formula; space group; functional; result
Sc2Fe3Be; P63/mmc; r2SCAN; magnetic moment 0.00 μB per atom
Cu2HgHfTe4; P-42m; HSE06; calculated energy band gap 1.40 eV